Simulation summary

| formula | symmetry | system | theory | remark | result |
|---|---|---|---|---|---|
| CuSbSe2 | R3m, No. 160 | - | optB88-vdW | - | density of states within about 0.2 eV of the Fermi level 0.454 states/eV per atom; mean Fermi velocity 3.754 10⁵ m/s |
| GeSi5C5Sn | Pm, No. 6 | (001)-plane biaxial strain: -2% | r²SCAN | - | density of states within about 0.4 eV of the Fermi level 0.116 states/eV per atom |
| NiCs2O2 | I4/mmm, No. 139 | (001)-plane biaxial strain: -2.4% | PBEsol | doubtful | hole mass (harmonic mean over directions) 1.839 m_e |
| ordered Ta0.5Nb0.5P | Cm, No. 8 | (010)-plane biaxial strain: +1.6% | PBEsol | - | energy relative to the unstrained cell 8.133 meV/atom; mean in-plane stress, positive in tension 5.199 GPa |